{"compound": "α-cristobalite SiO₂(101) with a single-silanol surface concentration of 4.9 × 10¹⁴ cm⁻²", "system": "reaction O-Ta(NMe2)4* + H2S → O-Ta(NMe2)3(SH)* + HNMe2 (co-reactant's ligand exchange; following O-H* + Ta(NMe2)5 → O-Ta(NMe2)4* + HNMe2; the grafted Ta is bonded to one O of the surface), lateral cell size 1.63 nm²", "method": "transition-state theory on RPBE//r2SCAN+rVV10", "remark": "r2SCAN+rVV10 missed its lab check on barriers; a lower path may exist", "log10 of the rate of crossing the barrier in s⁻¹ (from the gas at 1 Torr, per free site, 100 °C)": -0.2, "log10 of the rate of crossing the barrier in s⁻¹ (from the gas at 1 Torr, per free site, 200 °C)": 0.2, "log10 of the rate of crossing the barrier in s⁻¹ (from the gas at 1 Torr, per free site, 300 °C)": 0.5, "log10 of the rate of crossing the barrier in s⁻¹ (from the gas at 1 Torr, per free site, 400 °C)": 0.8}
{"compound": "clean Al(111)", "system": "reaction CoCp(CO)2 → Co(C5H5)(CO)* + CO* (dissociative adsorption), lateral cell area of 1.10 nm²", "method": "transition-state theory on r2SCAN+rVV10", "remark": "this method missed its lab check on barriers; a higher saddle may lie on the way", "log10 of the rate of crossing the barrier in s⁻¹ (from the gas at 1 Torr, per free site, 300 °C)": 2.0, "log10 of the rate of crossing the barrier in s⁻¹ (from the gas at 1 Torr, per free site, 400 °C)": 1.7, "log10 of the rate constant of crossing the barrier in s⁻¹ (from the adsorbed state, 100 °C)": -1.6, "log10 of the rate constant of crossing the barrier in s⁻¹ (from the adsorbed state, 200 °C)": 1.4, "log10 of the rate constant of crossing the barrier in s⁻¹ (from the adsorbed state, 300 °C)": 3.4, "log10 of the rate constant of crossing the barrier in s⁻¹ (from the adsorbed state, 400 °C)": 4.9}
{"compound": "clean In0.5Ga0.5As(110)", "system": "reaction AsH3(g) → AsH2* + H* (dissociative adsorption; AsH2 goes to the Ga atom and H to the As atom) at two bonded surface atoms (bare Ga and bare As), 1.46 nm² cell", "method": "transition-state theory on RPBE//r2SCAN+rVV10", "remark": "r2SCAN+rVV10 missed its lab check on barriers; one random arrangement of the alloy", "log10 of the rate of crossing the barrier in s⁻¹ (from the gas at 1 Torr, per free site, 400 °C)": -5.0, "log10 of the rate of crossing the barrier in s⁻¹ (from the gas at 1 Torr, per free site, 550 °C)": -3.5, "log10 of the rate of crossing the barrier in s⁻¹ (from the gas at 1 Torr, per free site, 700 °C)": -2.4}
{"compound": "otherwise H-covered 2×1 surface of 3C-SiC(001)", "system": "reaction SiH2(g) + CH3* → CH2(SiH3)* (insertion in a surface bond) at a surface Si atom, co-adsorbed H on an adjacent Si, slab supercell with 1.52 nm² surface area per side", "method": "transition-state theory on rev-vdW-DF2//r2SCAN+rVV10", "remark": "not checked against measurements; a structure isn't fully relaxed", "log10 of the rate of crossing the barrier in s⁻¹ (from the gas at 1 Torr, per free site, 1100 °C)": 1.5, "log10 of the rate of crossing the barrier in s⁻¹ (from the gas at 1 Torr, per free site, 1350 °C)": 1.7, "log10 of the rate of crossing the barrier in s⁻¹ (from the gas at 1 Torr, per free site, 1600 °C)": 2.0}
{"compound": "diamond (110) face with all other surface sites capped by H atoms", "system": "reaction C2H4(g) → C2H4* (addition to dangling bonds; one C atom bonds to each site) at two top atoms that face each other across a trough (bare C and bare C), lateral cell area of 1.07 nm²", "method": "transition-state theory on rev-vdW-DF2//r2SCAN+rVV10", "remark": "r2SCAN+rVV10 missed its lab check on barriers", "log10 of the rate of crossing the barrier in s⁻¹ (from the gas at 1 Torr, per free site, 700 °C)": 0.8, "log10 of the rate of crossing the barrier in s⁻¹ (from the gas at 1 Torr, per free site, 900 °C)": 1.1, "log10 of the rate of crossing the barrier in s⁻¹ (from the gas at 1 Torr, per free site, 1100 °C)": 1.4}
{"compound": "(2×1) phase of H-covered Ge(001)", "system": "reaction BCl3(g) + H* → BCl2* + HCl(g) (exchange with a surface group; the two bonds swap partners) at a surface Sn atom next to Ge, lateral cell area of 2.56 nm²", "method": "transition-state theory on r2SCAN+rVV10", "remark": "not checked against measurements", "log10 of the rate of crossing the barrier in s⁻¹ (from the gas at 1 Torr, per free site, 300 °C)": -7.1, "log10 of the rate of crossing the barrier in s⁻¹ (from the gas at 1 Torr, per free site, 400 °C)": -5.7, "log10 of the rate of crossing the barrier in s⁻¹ (from the gas at 1 Torr, per free site, 500 °C)": -4.6, "log10 of the rate constant of crossing the barrier in s⁻¹ (from the adsorbed state, 300 °C)": 1.2, "log10 of the rate constant of crossing the barrier in s⁻¹ (from the adsorbed state, 400 °C)": 3.0, "log10 of the rate constant of crossing the barrier in s⁻¹ (from the adsorbed state, 500 °C)": 4.3}
{"compound": "hydroxylated α-Al2O3(0001), with 15.3 bridging OH per nm²", "system": "reaction O-H* + PCl3 → O-PCl2* + HCl (first ligand exchange), 1.37 nm² cell", "method": "transition-state theory on r2SCAN+rVV10", "remark": "this method missed its lab check on barriers", "log10 of the rate of crossing the barrier in s⁻¹ (from the gas at 1 Torr, per free site, 100 °C)": -0.9, "log10 of the rate of crossing the barrier in s⁻¹ (from the gas at 1 Torr, per free site, 200 °C)": -0.4, "log10 of the rate of crossing the barrier in s⁻¹ (from the gas at 1 Torr, per free site, 300 °C)": -0.1, "log10 of the rate of crossing the barrier in s⁻¹ (from the gas at 1 Torr, per free site, 400 °C)": 0.2, "log10 of the rate constant of crossing the barrier in s⁻¹ (from the adsorbed state, 100 °C)": 3.4, "log10 of the rate constant of crossing the barrier in s⁻¹ (from the adsorbed state, 200 °C)": 5.4}
{"compound": "LaF₃ (0001)", "system": "ligand transfer F* + GeCl4 → Cl* + GeFCl3, which hands Cl to a top La atom (originally bonded to 9 F), A = 1.33 nm² per surface cell", "method": "transition-state theory on HSE06-D3(BJ)//r2SCAN+rVV10", "remark": "r2SCAN+rVV10 missed its lab check on barriers; other bonds change too; the saddle may be that of another motion", "log10 of the rate of crossing the barrier in s⁻¹ (from the gas at 1 Torr, per free site, 150 °C)": 2.6, "log10 of the rate of crossing the barrier in s⁻¹ (from the gas at 1 Torr, per free site, 250 °C)": 2.3, "log10 of the rate of crossing the barrier in s⁻¹ (from the gas at 1 Torr, per free site, 350 °C)": 2.1, "log10 of the rate constant of crossing the barrier in s⁻¹ (from the adsorbed state, 150 °C)": 6.0, "log10 of the rate constant of crossing the barrier in s⁻¹ (from the adsorbed state, 250 °C)": 7.3, "log10 of the rate constant of crossing the barrier in s⁻¹ (from the adsorbed state, 350 °C)": 8.1}
{"compound": "hydrogen-terminated germanium (111) with one Ge-H bond per top-layer atom", "system": "etch step (*Ge)3Ge(OH) + H2O(g) → (*Ge)2Ge(OH)2 + *GeH (H2O breaking the Ge-Ge back bond), 1.25 nm² slab model", "method": "transition-state theory on r2SCAN+rVV10", "remark": "this method missed its lab check on barriers", "log10 of the rate of crossing the barrier in s⁻¹ (from the gas at 1 Torr, per free site, 25 °C)": -24.8, "log10 of the rate of crossing the barrier in s⁻¹ (from the gas at 1 Torr, per free site, 250 °C)": -13.3, "log10 of the rate of crossing the barrier in s⁻¹ (from the gas at 1 Torr, per free site, 600 °C)": -7.0, "log10 of the rate constant of crossing the barrier in s⁻¹ (from the adsorbed state, 25 °C)": -20.4, "log10 of the rate constant of crossing the barrier in s⁻¹ (from the adsorbed state, 250 °C)": -6.5, "log10 of the rate constant of crossing the barrier in s⁻¹ (from the adsorbed state, 600 °C)": 0.9}
{"compound": "fluorinated m-HfO₂(1̄11), F areal density 18.3 × 10¹⁴ cm⁻²", "system": "ligand transfer F* + B(OCH3)3 → OCH3* + BF(OCH3)2, which hands OCH3 to a top Hf atom (originally bonded to 5 F and 3 O), A = 1.31 nm² per surface cell", "method": "transition-state theory on HSE06-D3(BJ)//r2SCAN+rVV10", "remark": "r2SCAN+rVV10 missed its lab check on barriers; a higher saddle may lie on the way; the barrier may be largely the molecule's release from another site; the starting site has a lower form; the surface is metastable, as it has a lower form", "log10 of the rate of crossing the barrier in s⁻¹ (from the gas at 1 Torr, per free site, 150 °C)": -1.7, "log10 of the rate of crossing the barrier in s⁻¹ (from the gas at 1 Torr, per free site, 250 °C)": -1.5, "log10 of the rate of crossing the barrier in s⁻¹ (from the gas at 1 Torr, per free site, 350 °C)": -1.3, "log10 of the rate constant of crossing the barrier in s⁻¹ (from the adsorbed state, 150 °C)": 3.0, "log10 of the rate constant of crossing the barrier in s⁻¹ (from the adsorbed state, 250 °C)": 5.0, "log10 of the rate constant of crossing the barrier in s⁻¹ (from the adsorbed state, 350 °C)": 6.4}
{"compound": "clean GaSb(110)", "system": "reaction GeH4(g) → GeH3* + H* (dissociative adsorption; GeH3 goes to the Ga atom and H to the Sb atom) at two bonded surface atoms (bare Ga and bare Sb), 1.58 nm² cell", "method": "transition-state theory on RPBE//r2SCAN+rVV10", "remark": "r2SCAN+rVV10 missed its lab check on barriers", "log10 of the rate of crossing the barrier in s⁻¹ (from the gas at 1 Torr, per free site, 400 °C)": -5.3, "log10 of the rate of crossing the barrier in s⁻¹ (from the gas at 1 Torr, per free site, 550 °C)": -3.6, "log10 of the rate of crossing the barrier in s⁻¹ (from the gas at 1 Torr, per free site, 700 °C)": -2.4}
{"compound": "otherwise clean AlSb(110)", "system": "reaction PH3(g) + CH3* → PH2* + CH4(g) (exchange with a surface group; the molecule's H atom bonds to the surface group's C atom, and the rest of the molecule stays on the surface) at a surface Al atom, a neighbouring Sb bears H, 1.61 nm² cell", "method": "transition-state theory on rev-vdW-DF2//r2SCAN+rVV10", "remark": "not checked against measurements; the barrier may be largely the molecule's release from another site", "log10 of the rate of crossing the barrier in s⁻¹ (from the gas at 1 Torr, per free site, 400 °C)": -0.8, "log10 of the rate of crossing the barrier in s⁻¹ (from the gas at 1 Torr, per free site, 550 °C)": -0.3, "log10 of the rate of crossing the barrier in s⁻¹ (from the gas at 1 Torr, per free site, 700 °C)": 0.1, "log10 of the rate constant of crossing the barrier in s⁻¹ (from the adsorbed state, 400 °C)": 3.1, "log10 of the rate constant of crossing the barrier in s⁻¹ (from the adsorbed state, 550 °C)": 4.7, "log10 of the rate constant of crossing the barrier in s⁻¹ (from the adsorbed state, 700 °C)": 5.8}